DFT results

Co3SeSn2S in R3m; PBEsol; lattice constant a 5.324 Å; c 13.26 Å; crystal density 8.042 g/cm³; average nearest-neighbor distance 2.305 Å
BaCr2F8 in I422; r2SCAN; magnetization M 0.5 μB/atom
ordered Na0.5Li0.5TaO3 in Cmmm; PBEsol; lowest zone-center optical phonon frequency (negative if imaginary) -196.2 1/cm
silver in Im-3m; MACE-MPA-0 (machine-learned potential); relative total energy (R-3m phase taken as zero) 22.77 meV atom⁻¹